Simulation summary

Calculations on gaseous InMe(SMe) (name: (methanethiolato)(methyl)indium) with ωB97X-D3(BJ) yield a zero-point energy of 2.018 eV.